First-principles data

harmonic transition-state theory on r2SCAN+rVV10//rev-vdW-DF2 predicts that the reaction SiF2CH3* → CH3* + SiF2* on Si-terminated C54-TiSi2(111) (remark: the same calculation in rev-vdW-DF2 missed its lab check on barriers) has a 200 °C forward rate constant, log10(k/s⁻¹) of 4.2, a 300 °C forward rate constant, log10(k/s⁻¹) of 5.6, a 400 °C forward rate constant, log10(k/s⁻¹) of 6.6 and a common logarithm of the rate constant of the back reaction in s⁻¹ per site, at 300 °C and unit coverages of 8.6.
harmonic transition-state theory on rev-vdW-DF2 gives the reaction Al(N(CH3)2)Cl* → Al(N(CH3)2)* + Cl* on Al-terminated θ-CuAl2(001) (remark: this method missed its lab check on barriers; the surface itself rearranges) a 200 °C forward rate constant, log10(k/s⁻¹) of 4.3, a 300 °C forward rate constant, log10(k/s⁻¹) of 5.7, a 400 °C forward rate constant, log10(k/s⁻¹) of 6.7 and a common logarithm of the rate constant of the back reaction in s⁻¹ per site, at 300 °C and unit coverages of 9.6.
harmonic transition-state theory on rev-vdW-DF2 gives the elementary step CH3N(CH)NH2* + * → CH3NCH* + NH2* on Ru(0001) (remark: this method missed its lab check on barriers) a 200 °C forward rate constant, log10(k/s⁻¹) of 11.5, a 300 °C forward rate constant, log10(k/s⁻¹) of 11.9, a 400 °C forward rate constant, log10(k/s⁻¹) of 12.1 and a common logarithm of the rate constant of the back reaction in s⁻¹ per site, at 300 °C and unit coverages of -3.9.
harmonic transition-state theory on optB88-vdW//rev-vdW-DF2 predicts that *MoOCl4 + *B → *MoOCl3 + *BCl on Mo(321) (remark: the same calculation in rev-vdW-DF2 missed its lab check on barriers; a much lower path may exist; only an estimate, as no saddle converged; further bonds break past the saddle) has a log10(k_f/s⁻¹) at 200 °C, per site at unit coverages of -5.0, a log10(k_f/s⁻¹) at 300 °C, per site at unit coverages of -1.9, a log10(k_f/s⁻¹) at 400 °C, per site at unit coverages of 0.2 and a common logarithm of the rate constant of the back reaction in s⁻¹ per site, at 300 °C and unit coverages of -9.7.
harmonic transition-state theory on RPBE//rev-vdW-DF2 predicts that loss of one F atom from adsorbed SiF3CH3 to the surface, forming SiF2CH3* and F*, on Si-terminated MoSi2(112) in the tetragonal phase (remark: the reactant is unbound in this method, so this means little) has a 200 °C forward rate constant, log10(k/s⁻¹) of -1.8, a 300 °C forward rate constant, log10(k/s⁻¹) of 0.6 and a 400 °C forward rate constant, log10(k/s⁻¹) of 2.3.
harmonic transition-state theory on RPBE//rev-vdW-DF2 predicts that the elementary step chain-C6* → CCCC* + C2* on Mo3Si(110) (Si termination) (chain-C6: a chain of bare carbon atoms) has a 200 °C forward rate constant, log10(k/s⁻¹) of 2.9, a 300 °C forward rate constant, log10(k/s⁻¹) of 4.8, a 400 °C forward rate constant, log10(k/s⁻¹) of 6.1 and a common logarithm of the rate constant of the back reaction in s⁻¹ per site, at 300 °C and unit coverages of 4.7.
harmonic transition-state theory on optB88-vdW//rev-vdW-DF2 predicts that Al(CH3)3Cl(ads) → Al(CH3)3(ads) + Cl(ads) on Al3Sc(111) with mixed Al/Sc termination (remark: the same calculation in rev-vdW-DF2 missed its lab check on barriers; an adsorbate has partly split; the path may rise further; only an estimate, as no saddle converged) has a 200 °C forward rate constant, log10(k/s⁻¹) of 10.6, a 300 °C forward rate constant, log10(k/s⁻¹) of 10.8 and a 400 °C forward rate constant, log10(k/s⁻¹) of 11.0.
harmonic transition-state theory on RPBE//rev-vdW-DF2 predicts that the dissociation of adsorbed BO into adsorbed B and O on Al/Co-terminated CoAl(110) has a 200 °C forward rate constant, log10(k/s⁻¹) of -5.6, a 300 °C forward rate constant, log10(k/s⁻¹) of -2.6, a 400 °C forward rate constant, log10(k/s⁻¹) of -0.4 and a common logarithm of the rate constant of the back reaction in s⁻¹ per site, at 300 °C and unit coverages of 6.2.
harmonic transition-state theory on optB88-vdW//rev-vdW-DF2 gives the reaction HMe-amd* → Me-amd* + H* on Si-terminated MnP-type RhSi(011) (axes b < a < c) (HMe-amd: N,N'-dimethylacetamidine, Me-amd: N,N'-dimethylacetamidinate) (remark: the same calculation in rev-vdW-DF2 missed its lab check on barriers) a 200 °C forward rate constant, log10(k/s⁻¹) of 6.0, a 300 °C forward rate constant, log10(k/s⁻¹) of 7.1, a 400 °C forward rate constant, log10(k/s⁻¹) of 7.8, a common logarithm of the rate constant of the back reaction in s⁻¹ per site, at 300 °C and unit coverages of 5.3 and a log10 of the reaction probability per gas-surface collision at 300 °C of 0.0.
harmonic transition-state theory on RPBE//rev-vdW-DF2 gives the reaction Ir(acac)(CO)2* → Ir(CO)2* + acac* on Al/Ir-terminated IrAl(110) (acac: acetylacetonate) (remark: DFT didn't follow the whole path) a 200 °C forward rate constant, log10(k/s⁻¹) of -4.0, a 300 °C forward rate constant, log10(k/s⁻¹) of -1.3, a 400 °C forward rate constant, log10(k/s⁻¹) of 0.6, a common logarithm of the rate constant of the back reaction in s⁻¹ per site, at 300 °C and unit coverages of -2.5 and a log10 of the reaction probability per gas-surface collision at 300 °C of -12.5.
harmonic transition-state theory on optB88-vdW//rev-vdW-DF2 gives SiH4* -> SiH3* + H* on δ-Ni2Si(100) with Ni termination, in the b < a < c setting (remark: the same calculation in rev-vdW-DF2 missed its lab check on barriers) a 200 °C forward rate constant, log10(k/s⁻¹) of 12.2, a 300 °C forward rate constant, log10(k/s⁻¹) of 12.3, a 400 °C forward rate constant, log10(k/s⁻¹) of 12.4, a common logarithm of the rate constant of the back reaction in s⁻¹ per site, at 300 °C and unit coverages of 10.0 and a log10 of the reaction probability per gas-surface collision at 300 °C of 0.0.
harmonic transition-state theory on r2SCAN+rVV10//rev-vdW-DF2 predicts that the dissociation of adsorbed CHCO into adsorbed CHC and O on Rh(211) (remark: the same calculation in rev-vdW-DF2 missed its lab check on barriers; the slab's lower magnetic state isn't used) has a 200 °C forward rate constant, log10(k/s⁻¹) of -2.3, a 300 °C forward rate constant, log10(k/s⁻¹) of 0.4, a 400 °C forward rate constant, log10(k/s⁻¹) of 2.3 and a common logarithm of the rate constant of the back reaction in s⁻¹ per site, at 300 °C and unit coverages of -2.8.
harmonic transition-state theory on RPBE//rev-vdW-DF2 gives the dissociation of adsorbed CH2CC(O)CCHCHC into adsorbed CHCC(O)CCHCHC and H on Ir(111) a 200 °C forward rate constant, log10(k/s⁻¹) of 8.4, a 300 °C forward rate constant, log10(k/s⁻¹) of 9.2, a 400 °C forward rate constant, log10(k/s⁻¹) of 9.8 and a common logarithm of the rate constant of the back reaction in s⁻¹ per site, at 300 °C and unit coverages of 7.2.
harmonic transition-state theory on r2SCAN+rVV10//rev-vdW-DF2 predicts that the reaction CpH* → (Cp)* + H* on Ru/Si-terminated CsCl-type RuSi(110) (remark: the same calculation in rev-vdW-DF2 missed its lab check on barriers) has a 200 °C forward rate constant, log10(k/s⁻¹) of 3.6, a 300 °C forward rate constant, log10(k/s⁻¹) of 5.4, a 400 °C forward rate constant, log10(k/s⁻¹) of 6.7, a common logarithm of the rate constant of the back reaction in s⁻¹ per site, at 300 °C and unit coverages of 6.5 and a log10 of the reaction probability per gas-surface collision at 300 °C of -0.3.
harmonic transition-state theory on optB88-vdW//rev-vdW-DF2 gives the reaction between surface-bound IrCl(CO)3 and SiH3 yielding Ir(CO)3 and SiH3Cl adsorbates on the Si-terminated (011) face of IrSi (axes chosen so that b < a < c) (remark: the same calculation in rev-vdW-DF2 missed its lab check on barriers; only an estimate, as no saddle converged; further bonds break past the saddle) a log10(k_f/s⁻¹) at 200 °C, per site at unit coverages of 2.6, a log10(k_f/s⁻¹) at 300 °C, per site at unit coverages of 4.3, a log10(k_f/s⁻¹) at 400 °C, per site at unit coverages of 5.5 and a common logarithm of the rate constant of the back reaction in s⁻¹ per site, at 300 °C and unit coverages of 10.6.
harmonic transition-state theory on rev-vdW-DF2 gives CO* dissociation to C* and O* on the Ni/Si termination of NiSi(111) (remark: this method missed its lab check on barriers) a 200 °C forward rate constant, log10(k/s⁻¹) of 2.3, a 300 °C forward rate constant, log10(k/s⁻¹) of 4.0, a 400 °C forward rate constant, log10(k/s⁻¹) of 5.2 and a log10 of the reaction probability per gas-surface collision at 300 °C of -3.6.
harmonic transition-state theory on RPBE//rev-vdW-DF2 predicts that the dissociation of adsorbed CH3CHCH2 into adsorbed CH3CCH2 and H on Cu(111) (remark: the reactant is unbound in this method, so this means little) has a 200 °C forward rate constant, log10(k/s⁻¹) of -0.6, a 300 °C forward rate constant, log10(k/s⁻¹) of 1.8 and a 400 °C forward rate constant, log10(k/s⁻¹) of 3.5.
harmonic transition-state theory on r2SCAN+rVV10//rev-vdW-DF2 gives TaF2_ads → TaF_ads + F_ads on silicon-terminated TaSi2(10-12) (remark: the same calculation in rev-vdW-DF2 missed its lab check on barriers) a 200 °C forward rate constant, log10(k/s⁻¹) of 10.0, a 300 °C forward rate constant, log10(k/s⁻¹) of 10.4, a 400 °C forward rate constant, log10(k/s⁻¹) of 10.7 and a common logarithm of the rate constant of the back reaction in s⁻¹ per site, at 300 °C and unit coverages of 9.6.
harmonic transition-state theory on RPBE//rev-vdW-DF2 predicts that the reaction AlClI2* → AlI2* + Cl* on Al/Rh-terminated RhAl(110) (remark: a pose with a barely broken bond is lower; the saddle has no imaginary mode on a rigid slab) has a 200 °C forward rate constant, log10(k/s⁻¹) of 11.1, a 300 °C forward rate constant, log10(k/s⁻¹) of 11.3, a 400 °C forward rate constant, log10(k/s⁻¹) of 11.4 and a common logarithm of the rate constant of the back reaction in s⁻¹ per site, at 300 °C and unit coverages of 11.3.
harmonic transition-state theory on rev-vdW-DF2 predicts that the reaction Co(CO)2* → Co(CO)* + CO* on Co/Si-terminated CoSi(100) precovered with 8.5 SiCl per nm² (surface cell area 1.17 nm²) (remark: this method missed its lab check on clean surfaces' barriers; the layer rearranges into a higher form than its reference, and a lower one may exist; the search may have missed a lower arrangement of the layer; only an estimate, as no saddle converged) has a 200 °C forward rate constant, log10(k/s⁻¹) of 10.5, a 300 °C forward rate constant, log10(k/s⁻¹) of 11.0, a 400 °C forward rate constant, log10(k/s⁻¹) of 11.3 and a common logarithm of the rate constant of the back reaction in s⁻¹ per site, at 300 °C and unit coverages of 1.7.
harmonic transition-state theory on rev-vdW-DF2 gives the surface reaction AlH3I(ads) + TaI4(ads) → TaHI4(ads) + AlH2I(ads) on Al-terminated Al3Ta(110) (remark: this method missed its lab check on barriers) a log10(k_f/s⁻¹) at 200 °C, per site at unit coverages of 3.7, a log10(k_f/s⁻¹) at 300 °C, per site at unit coverages of 5.4, a log10(k_f/s⁻¹) at 400 °C, per site at unit coverages of 6.5 and a common logarithm of the rate constant of the back reaction in s⁻¹ per site, at 300 °C and unit coverages of 5.5.
harmonic transition-state theory on optB88-vdW//rev-vdW-DF2 gives the reaction CH3N(CH2)NH2* → CH3N(CH)NH2* + H* on Co(0001) (remark: the same calculation in rev-vdW-DF2 missed its lab check on barriers) a 200 °C forward rate constant, log10(k/s⁻¹) of 8.2, a 300 °C forward rate constant, log10(k/s⁻¹) of 9.1, a 400 °C forward rate constant, log10(k/s⁻¹) of 9.7 and a common logarithm of the rate constant of the back reaction in s⁻¹ per site, at 300 °C and unit coverages of 7.6.
harmonic transition-state theory on RPBE//rev-vdW-DF2 predicts that the reaction Mo(N(CH3)2)2(NH)* → Mo(N(CH3)2)2N* + H* on Mo/N-terminated β-Mo2N(001) has a 200 °C forward rate constant, log10(k/s⁻¹) of 9.0, a 300 °C forward rate constant, log10(k/s⁻¹) of 9.8, a 400 °C forward rate constant, log10(k/s⁻¹) of 10.4 and a common logarithm of the rate constant of the back reaction in s⁻¹ per site, at 300 °C and unit coverages of 3.3.